Within PBEsol ΔSCF on r2SCAN+rVV10 geometries, a C atom (in C5H7O2; bonded to 3 H and C; one of 2 alike) of reacted acetylacetone (enol) (split into C5H7O2 (on Zn) and H (on O)) on hydroxylated wurtzite ZnO(10-10), with 3.0 terminal OH, 3.0 bridging OH and 3.0 H2O per nm² (coverage 0.75 per nm²) (remark: not checked against measurements; other products may be lower) is found to have a core-level C 1s binding-energy shift (relative to C bonded to 3 H and C in gaseous Hacac, a mean over 2 such atoms) of -1.17 eV.
W_Hf-Al_Hf in baddeleyite-type HfO₂ (charge 0, spin 1/2, about C1 symmetry, nucleus: O with 1 W at 2.16 Å, 2 Hf at 2.16 to 2.37 Å, 1 Al at 2.18 Å and 1 O at 2.47 Å, 2.16 Å from the atom with the most spin) was studied in PBEsol on HSE06 geometries, where its isotropic ¹⁷O hyperfine coupling a equals 0.42 MHz, its axial ¹⁷O hyperfine coupling b (A∥ = a + 2b) equals -3.92 MHz, its quadrupole coupling eQVzz/h of ¹⁷O equals 2.10 MHz and its net spin on the atom (in its Voronoi cell) equals 0.028 electrons.
Within r2SCAN with semicore states, an O atom (bonded to 2 In and 2 Zn at 2.02 to 2.23 Å) in amorphous In-Ga-Zn oxide (In:Ga:Zn = 1:1:4) (defect-free, quenched sample 6) (remark: such values missed their lab check; a learned potential made the glass) is found to have a quadrupole coupling C_Q of ¹⁷O of -3.25 MHz.
Within harmonic transition-state theory on optB88-vdW//rev-vdW-DF2, the dissociation of SiFI₂* into SiI₂* and F* on the Si-terminated HfSi(210) surface (lattice parameters b < c < a) (remark: the same calculation in rev-vdW-DF2 missed its lab check on barriers) is found to have a log10 of the forward rate constant in s⁻¹ (200 °C) of 5.7, a log10 of the forward rate constant in s⁻¹ (300 °C) of 6.9, a log10 of the forward rate constant in s⁻¹ (400 °C) of 7.8 and a log10 of the backward rate constant in s⁻¹ (300 °C, per site at unit coverages) of 4.8.
an adlayer of acac on Rh(100) (1.16 nm² cell, acac: acetylacetonate) was studied in rev-vdW-DF2, where its work function (0.9 per nm²) equals 4.83 eV, its mean Bader charge per adsorbate (0.9 per nm²) equals -0.68 e, its work function (1.7 per nm²) equals 4.52 eV, its mean Bader charge per adsorbate (1.7 per nm²) equals -0.71 e, its work function (2.6 per nm²) equals 3.95 eV and its mean Bader charge per adsorbate (2.6 per nm²) equals -0.75 e.
polar orthorhombic (Pca21) Hf0.5Zr0.5O2 with Ba on 3.12% of the cation sites and compensating vacancies on 1.56% of the O sites (clamped to the polar phase's (111) plane at -3% biaxial strain, in its own lowest orientation, one quasi-random Zr16Hf15BaO63 cell) was studied in r2SCAN+rVV10, where its volume per cation site equals 32.61 Å³ and its mean in-plane stress (positive if tensile) equals -13.0 GPa.
Within rev-vdW-DF2, NH₂ adsorbed on the Al-terminated Ni₂Al₃(101̄1) surface is found to have a shortest bond from adsorbate N to surface Al of 2.01 Å and a N-H bond length within the adsorbate of 1.03 Å.
An erbium substitutional on boron in zinc blende BAs was studied in DD-RSH-CAM (remark: not converged with the cell's size), where its zero phonon line (electron capture at charge +1) equals 1.15 eV, its relaxation energy (electron capture at charge +1) equals 0.27 eV, its mean phonon energy (electron capture at charge +1) equals 27 meV, its classical barrier to nonradiative capture (electron capture at charge +1) equals 0.72 eV, its emission peak if radiative (electron capture at charge +1) equals 0.88 eV and its emission width at 300 K (electron capture at charge +1) equals 0.29 eV.
Within r2SCAN, a Ga atom (neighbours O at 1.90, 1.91, 1.98 and 1.98 Å; H at 1.59 Å; nearest metal Ga at 2.89 Å; 1.59 Å from the defect) at interstitial H (charge -1; as H on metal; nearest metals Ga at 1.6 Å, Ga at 2.5 Å, Zn at 2.6 Å, Ga at 2.9 Å and Ga at 3.1 Å) in amorphous Ga-Zn-O with Ga:Zn = 2:1 (remark: not checked against measurements; a learned potential made the glass; usually not the lowest form at this charge; without the cell's charged background, about 0.2 eV higher per unit of positive charge; with the core hole its sign may differ) is found to have an initial-state Ga 1s binding-energy shift (relative to its element's mean in the defect-free film) of -0.59 eV and an initial-state Ga 1s binding-energy shift (relative to the same atom without the defect) of -0.74 eV.
An O atom (bonded to 2 In and 1 Ga; 2.53 Å from the defect) at interstitial H (charge -1; as H on metal; nearest metals Ga at 1.7 Å, Ga at 1.8 Å, Ga at 2.6 Å, Zn at 2.7 Å and In at 3.1 Å) in non-crystalline In–Ga–Zn oxide with [In]:[Ga]:[Zn] = 1:4:1 was studied in LAK on r2SCAN geometries (remark: such values missed their lab check; a learned potential made the glass; usually not the lowest form at this charge), where its quadrupole coupling C_Q of ¹⁷O equals 4.39 MHz.
A C atom (in C5H13O2Si; bonded to 2 H, C and Si) of reacted Si(nPr)(OMe)3 (split into C5H13O2Si (on W) and CH3O (on W)) on bare W(110) slab (adsorbate coverage of 0.67 per nm²) was studied in r2SCAN ΔSCF on r2SCAN+rVV10 geometries (remark: its lab check passed, but had no case like this; other products may be lower), where its core-level C 1s binding energy (from the Fermi level, calibrated to one measured line) equals 284.23 eV.
Y_Al-O_N in wurtzite AlN (charge 0, spin 1/2, about C1 symmetry, nucleus: Y with 4 N at 2.14 to 2.92 Å and 1 O at 2.22 Å, part of the defect, 2.99 Å from the atom with the most spin) was studied in PBEsol on HSE06 geometries (remark: this charge is never the stable one; the isotropic part lacks core polarization), where its isotropic ⁸⁹Y hyperfine coupling a equals -69.2 MHz and its axial ⁸⁹Y hyperfine coupling b (A∥ = a + 2b) equals -9.51 MHz.
Within RPBE + transition-state theory with a kT/h prefactor, a Si dangling bond (backed by two Si and one Ge, a centre of the Pb family) near the interface of SiO2 on Si0.5Ge0.5(001) strained to Si (0.9 Å into the Si0.5Ge0.5 from interface 1, total charge 0, reaction: Si• + HF → Si-F + H) (remark: one path at one site in one model; the released atom ends up bonded, not free; an end point may not be fully relaxed; more than one step, with one saddle converged; not checked against measurements) is found to have a log10 of the zero-point-corrected forward rate per second (at 125 °C) of 1.3 and a log10 of the zero-point-corrected forward rate per second (at 400 °C) of 6.3.
Within CCSD(T)//ωB97X-D3(BJ), the gas-phase dissociative electron attachment e⁻ + PtCl2(CO)2 → PtCl(CO)2 + Cl⁻ (remark: not checked against measurements) is found to have a thermochemical threshold energy at 0 K of -0.17 eV.
the (V_O + H) complex near the SiO₂/Si₀.₂₅Ge₀.₇₅(001) interface, Si₀.₂₅Ge₀.₇₅ relaxed (0.0 Å from interface 1 on the amorphous SiO₂ side) was studied in HISS (remark: one site in one model; shallow levels aren't counted), where its stable charge with the Fermi level at the VBM of Si0.25Ge0.75 equals 1 e and its stable charge with the Fermi level at the CBM of Si0.25Ge0.75 equals -1 e.
Within rev-vdW-DF2, O₃* on dmpd-precovered Ru(101̄5) (1.2 dmpd/nm²) (1.69 nm² cell, dmpd: 2,4-dimethylpentadienyl) (remark: an adsorbed state may be short-lived; it may split as it lands) is found to have a shortest bond from adsorbate O to surface Ru of 1.92 Å and a O-O bond length within the adsorbate of 1.43 Å.
Within r2SCAN, a Zn atom (bonded to 4 O; 3.77 Å from the defect) at two interstitial H from a split H2 (charge 0; as one H on metal and a hydroxyl; the metals nearest to either H are Zn at 1.6 Å, Zn at 2.4 Å, Zn at 2.4 Å, Zn at 2.5 Å and In at 2.6 Å) in amorphous In-Zn-O with In:Zn = 1:2 (remark: such values missed their lab check; a learned potential made the glass) is found to have a quadrupole coupling C_Q of ⁶⁷Zn of 15.9 MHz and a field-gradient asymmetry η of 0.88.
the bimolecular gas-phase exchange TiH₃I + BH₃ → TiH₄ + BH₂I was studied in ωB97X-D3(BJ), where its reaction entropy at 298 K and 1 bar equals -2.8 J/(mol K) and its zero-point contribution to the reaction enthalpy equals -4.4 kJ/mol.
Within transition-state theory on ωB97M-V//r2SCAN+rVV10, the reaction O-H* + SnBr4 → O-SnBr3* + HBr (first ligand exchange) on hydroxylated rutile-phase SnO₂(110) bearing 4.7 terminal and 4.7 bridging OH groups per nm² (1.29 nm² supercell) (remark: r2SCAN+rVV10 missed its lab check on barriers; a lower path may exist; sensitive to the slab's thickness) is found to have a log10 of the rate constant of crossing the barrier in s⁻¹ (from the adsorbed state, 300 °C) of 3.9 and a log10 of the rate constant of crossing the barrier in s⁻¹ (from the adsorbed state, 400 °C) of 5.2.
Within PBEsol, GaN with dual cation substitution by Ca (8.33%) and Ti (8.33%) in the layered-hexagonal (h-BN-type) phase, layers held planar (epitaxially strained to the (0001) plane of the wurtzite phase at +2% biaxial strain, single Ga₄₀Ca₄Ti₄N₄₈ SQS) (remark: the same calculation in HSE06 missed its lab check) is found to have a calculated band gap (counting any defect levels) of 1.5 eV.
WCl₅ adsorbed on GaN(0001) with OH on 3/4 of the top Ga atoms and H₂O on the remaining 1/4 (undissociated, 0.95 molecules/nm²) was studied in r2SCAN+rVV10 (remark: the slab has an unscreened polarization field; the surface is metastable, as it has a lower form; at best metastable, as a reacted form is lower in r2SCAN+rVV10; a bond of the surface opens), where its deformation energy of the surface equals 3.21 eV, its deformation energy of the adsorbate equals 1.95 eV, its interaction energy of the deformed adsorbate and surface equals -7.27 eV, its nonlocal dispersion term of the adsorption energy equals -0.56 eV, its zero-point energy change on adsorption equals 0.04 eV and its highest harmonic wavenumber of the adsorbate equals 372 cm-1.
Within r2SCAN, an O atom (of a hydroxyl; neighbours Zn at 1.97 Å (which has 4 O), Zn at 2.06 Å (3 O), Zn at 2.36 Å (5 O); H at 0.984 Å; 0.98 Å from the defect) at interstitial H (charge -1; as a hydroxyl; nearest metals Zn at 2.5 Å, Zn at 2.6 Å, Zn at 2.7 Å, Zn at 2.8 Å and Zn at 2.9 Å) in amorphous Ga-Zn-O with Ga:Zn = 1:5 (remark: not checked against measurements; a learned potential made the glass; metals trap two of the electrons, and in HSE06 such forms are almost never as stable as charge +1; includes a lasting rearrangement of the glass; without the cell's charged background, about 0.2 eV higher per unit of positive charge; with the core hole its sign may differ) is found to have an initial-state O 1s binding-energy shift (relative to its element's mean in the defect-free film) of 0.35 eV and an initial-state O 1s binding-energy shift (relative to the same atom without the defect) of 0.90 eV.
Within RPBE on r2SCAN geometries, Ru on Mo's site in Mo3Al in Pm-3n (remark: not checked against measurements) is found to have a solution energy (against bulk Ru and bulk Mo) of 0.13 eV.
Within PBEsol on HSE06 geometries, Hᵢ-F_O in hafnon (HfSiO₄) (charge -1, spin 1/2, about C1 symmetry, nucleus: O with 1 Si at 1.65 Å and 2 Hf at 2.16 to 2.22 Å, 4.43 Å from the atom with the most spin) (remark: this charge is never the stable one; the sign means little, as η is near 1) is found to have a quadrupole coupling eQVzz/h of ¹⁷O of 3.03 MHz.
Within LAK on r2SCAN geometries, an In atom (bonded to 6 O; 3.77 Å from the defect) at an O vacancy holding one H (charge +1; as H on metal; the missing O was bonded to 1 In and 3 Ga; nearest metals Ga at 1.9 Å, Ga at 1.9 Å, Ga at 2.4 Å, In at 2.7 Å and Ga at 3.2 Å) in amorphous In-Ga-O with In:Ga = 1:2 (remark: such values missed their lab check, which had only other elements; a learned potential made the glass) is found to have a quadrupole coupling C_Q of ¹¹⁵In of -106 MHz.
Within LAK on r2SCAN geometries, a Ga atom (bonded to 4 O at 1.81 to 1.88 Å) (the lower in coupling of 2 such) in amorphous Ga-Zn-O with Ga:Zn = 1:2 (defect-free, melt-quenched sample 6) (remark: such values missed their lab check; a learned potential made the glass; the sign means little, as η is near 1) is found to have a quadrupole coupling C_Q of ⁷¹Ga of 12.6 MHz.
Within HSE06-D3(BJ)//r2SCAN+rVV10, the reaction O-Zr(NMe2)3* + O → O-Zr(NMe2)2(NMeCH2)* + OH (hydrogen abstraction by a radical; following O-H* + Zr(NMe2)4 → O-Zr(NMe2)3* + HNMe2; the grafted Zr is bonded to two O of the surface) on hydroxylated m-ZrO₂(1̄11) with 4.5 bridging OH per nm² (cell area 1.33 nm²) is found to have a calculated gap of the thin slab with its surface states (before the step) of 4.12 eV, a highest occupied level of the slab (before the step, relative to vacuum) of -5.58 eV, a lowest unoccupied level of the slab (before the step, relative to vacuum) of -1.46 eV, a calculated gap of the thin slab with its surface states (after the step, with any gaseous product gone) of 1.92 eV, a highest occupied level of the slab (after the step, with any gaseous product gone, relative to vacuum) of -3.55 eV and a lowest unoccupied level of the slab (after the step, with any gaseous product gone, relative to vacuum) of -1.64 eV.
interstitial H in amorphous In-Si-Zn-O with an In:Si:Zn atomic ratio of 3:1:2 (mean over samples) was studied in DD-PBE0 + transition-state theory with r2SCAN prefactors (remark: a learned potential made the glass; the activation energy is too high, to judge by measurements on In-Ga-Zn oxides), where its log10 of the defect's diffusivity in cm²/s (at 100 °C, Fermi level at the conduction band minimum, with trapping at charge -1) equals -18.6, its log10 of the defect's diffusivity in cm²/s (at 200 °C, Fermi level at the conduction band minimum, with trapping at charge -1) equals -14.9, its log10 of the defect's diffusivity in cm²/s (at 300 °C, Fermi level at the conduction band minimum, with trapping at charge -1) equals -12.5 and its log10 of the defect's diffusivity in cm²/s (at 400 °C, Fermi level at the conduction band minimum, with trapping at charge -1) equals -10.9.
A vacancy of Si next to interstitial H in beta-Si3N4 in P63/m (net spin 0 μB at charge -1 and 1 μB at charge -2, in a metastable form at charge -1) was studied in r2SCAN (remark: a lower electronic state was found; one charge is never the lowest (negative U); such energies were too low in their lab check), where its vertical emission energy if radiative (electron capture at charge -1) equals 4.08 eV, its vertical photoionization energy (electron release from charge -2) equals 4.65 eV, its vertical emission energy if radiative (hole capture at charge -2) equals 0.34 eV and its vertical photoionization energy (hole release from charge -1) equals 0.91 eV.
Within transition-state theory on RPBE-D3(0) on r2SCAN+rVV10 geometries, one N2 molecule on free-standing pristine monolayer InSe (remark: not checked against measurements; bonds of the sheet break open; rough, by a factor of ten or more; no tunnelling) is found to have a log10 of the rate of crossing the barrier through the sheet in s⁻¹ (per opening, from the gas at 1 bar, 25 °C) of -54.4 and a log10 of the rate of crossing the barrier through the sheet in s⁻¹ (per opening, from the gas at 1 bar, 400 °C) of -20.9.
Within r2SCAN molecular dynamics, the recoil ejection of F from the surface of initially clean Ge(100)-p(2×2) (asymmetric dimers) with 7.8 F/nm² added (single trajectory, topmost F bonded to 1 surface Ge atom and given 5.425 eV of kinetic energy along the outward normal, 1.28 nm² supercell, T = 0 K) is found to have a force pulling the F back (at 7.7 fs) of 3.80 eV/Å, a force pulling the F back (at 17.56 fs) of 2.66 eV/Å, a force pulling the F back (at 31.03 fs) of 1.14 eV/Å, a force pulling the F back (at 45.42 fs) of 0.58 eV/Å and a force pulling the F back (at 64.99 fs) of 0.28 eV/Å.
Within PBEsol on HSE06 geometries, Cᵢ-Si_C in 4H-SiC (4H polytype, charge +1, spin 1/2, on the quasi-cubic site of C, about Cs symmetry, nucleus: Si with 4 C at 1.80 to 1.89 Å, 1.8 Å from the atom with the most spin) (remark: this charge is never the stable one; the isotropic part lacks core polarization) is found to have an isotropic ²⁹Si hyperfine coupling a of 16.1 MHz and an axial ²⁹Si hyperfine coupling b (A∥ = a + 2b) of 0.41 MHz.